Simulation summary

Zr3Bi2Sb (zirconium bismuth antimonide) (Cmcm, No. 63) by HSE06 (remark: doubtful: it includes the strain energy of another functional's geometry) → formation energy -0.65 eV per atom